Simulation summary

crystal	symmetry	functional	remark	E_form [eV atom⁻¹]
trigonal S4 Se4 Sn3 Zr1	P3m1, No. 156	PBEsol	doubtful: it includes the strain energy of another functional's geometry	-0.64
rhombohedral Ge1 Mg2 O6 Zr1	R3, No. 146	PBE	-	-2.57